Crystal; Symmetry; System; Method; Calculated band-gap energy [eV]
Au5In2; Cccm; -; DFT (LDA); 0.00
Cu3 Ir1 Sc4; P4/mmm; -; PBEsol+SOC; 0.00
Re3 S6 Se2 V1; P3m1; -; DFT (LDA); 0.00
Ag2 Ta3; I4/mmm; -; DFT-HSE06; 0.00
TaZn8; I4/mmm; on the lattice of TaAu8; TM; 0.00
Ge4 Mn1 Ni1; P4/mmm; -; PBEsol+DMFT; 0.00
Cs3 In3 P2; R3̄m; same cell size and shape as Cs₃Ag₃P₂; DFT-HSE06; 0.00
Mg3 Nb6 O11; P3̄m1; +1.5% equibiaxial strain in (101̄0), other strain components zero; LC-ωPBE; 6.41